Calculated properties

formula & symmetry & theory & result \\
\hline
lithium niobate-type GeO$_{3}$Zn & - & HSE06 & calculated smallest valence-to-conduction band separation at the same k-point 3.62 eV; calculated E$_{g}$^SOC 3.61 eV \\
Cu2GaBSe4 & I-4 & HSE06 & calculated smallest valence-to-conduction band separation at the same k-point 2.11 eV; calculated E$_{g}$^SOC 2.04 eV \\
BaF$_{6}$Te & P2$_{1}$/m & r2SCAN & calculated smallest valence-to-conduction band separation at the same k-point 5.46 eV \\
AgF$_{4}$Na & I4/mcm & HSE06 & calculated smallest valence-to-conduction band separation at the same k-point 3.54 eV \\